First-principles data

With MACE-MPA-0 (machine-learned potential), we obtain for MnRuSi2 (P21) (remark: without LO-TO splitting) a highest zone-center phonon of 414 cm⁻¹. Calculations on Sr2Ir2Al7Cd (P2/m) with PET-MAD-S 1.6 (machine-learned potential) (remark: without LO-TO splitting) yield a highest zone-center phonon of 462 cm⁻¹. Calculations on KNaSr2Cl6 (R3) with GGA-PBEsol (remark: without LO-TO splitting) yield a highest zone-center phonon of 226 cm⁻¹. Calculations on TiZrBi (P4/nmm) with vdW-DF3-opt2 (remark: without LO-TO splitting) yield a highest zone-center phonon of 217 cm⁻¹. With EAM (force field), we obtain for Pt3PdNi4 (P4mm) (remark: without LO-TO splitting) a highest zone-center phonon of 268 cm⁻¹. With MACE-MPA-0 (machine-learned potential), we obtain for CsLaIn2Cl6 (R3) (remark: without LO-TO splitting) a highest zone-center phonon of 222 cm⁻¹. With PET-OMAD-S (machine-learned potential), we obtain for Sn2Zn5S7 (R3m) (remark: without LO-TO splitting) a highest zone-center phonon of 348 cm⁻¹. With GGA-PBEsol, we obtain for LaCoGe (I41md) (remark: without LO-TO splitting) a highest zone-center phonon of 264 cm⁻¹.